Task: estimate the HSE06 result for BaYCuSe3 (space group Cmcm).
Answer: calculated direct gap Eg^dir 2.09 eV and calculated energy gap including spin-orbit interaction 1.71 eV

Task: estimate the BEEF-vdW, on RPBE's structures result for the (11-20) surface of Zr6FeAl2 (space group P-62m).
Answer: ΔE_ads of H* (DFT, BEEF-vdW) -1.09 eV

Q: What does r2SCAN+rVV10 give for a neutral missing Zr atom in strontium zirconium selenide (space group Pnma)?
A: The vacancy-induced Δμ_tot is 0.00 μ_B.

Q: What does r2SCAN give for Hf3O (space group R-3c)?
A: The magnetization M is 0.00 μ_B/atom.

Task: estimate the r2SCAN result for Pd12Au3Sb (space group P4/mmm).
Answer: mean formation energy of a set of vacancies 0.58 eV

Task: estimate the r2SCAN+U result for Ca2CrWO6 (space group P21/c).
Answer: compression modulus 184 GPa

Q: What does r2SCAN give for CdZnGe2As4 (space group I-4)?
A: The crystallographic density Dx is 5.41 g cm⁻³, the formation energy ΔEcp relative to the most competing phases is 10 meV/atom and the cohesion energy is 2.89 eV/atom.

Task: estimate the derived from HSE06, and from the study of a defect (r2SCAN, against HSE06's band edges, with one trapped carrier's self-interaction removed) result for a K dopant on a Ba site in Ba4HfO6 (space group R-3c).
Answer: depth of the dopant acceptor level from the nearest band edge 0.62 eV

Task: estimate the r2SCAN, harmonic result for Mo5Ge3 (space group I4/mcm).
Answer: lowest Γ-point optical phonon frequency (r2SCAN, negative if imaginary) 106 1/cm, highest Γ-point phonon frequency without LO-TO splitting (r2SCAN) 326 1/cm, ω_min at cell-doubling q-points (r2SCAN, negative if imaginary) 64 1/cm, max. imag. phonon freq. (r2SCAN, listed as negative, 0 if none) 0 1/cm, phonon cutoff frequency from r2SCAN 326 1/cm and phonon DOS centroid (r2SCAN) 185 1/cm

Q: What does r2SCAN give for Zr3VFe8 (space group R3m)?
A: The crystallographic density Dx is 7.42 g cm⁻³, the formation energy ΔEcp relative to the most competing phases is 45 meV/atom, the cohesion energy is 5.06 eV/atom and the total density of states (TDOS) at EF is 0.82 per eV per atom.

Task: estimate the RPBE result for Ca4Ni2CuC5 (space group C2/m) (remark: −0.80 eV on another face).
Answer: E_ads(H) from RPBE -0.57 eV

Q: What does r2SCAN give for Y4N3 (space group R-3m)?
A: The cell volume per atom is 17.4 Å3/atom.

Task: estimate the r2SCAN result for BaPt5Ge12 (space group C2/m).
Answer: compression modulus 113 GPa

Task: estimate the HSE06 result for FeGeAsO6 (space group P-31c).
Answer: site magnetic moment (max.) 4.14 μ_B, magnetization 0.00 T and energy advantage of parallel spin alignment over the best alternative arrangement -18 meV per magnetic atom

Q: What does r2SCAN give for Mg4Hf12N15F (space group I4/mmm) (spin-paired calculation)?
A: The calculated band gap is 0.00 eV.

Q: What does G0W0@r2SCAN give for AlSiCN (space group P3m1)?
A: The calculated G0W0 band gap is 4.92 eV.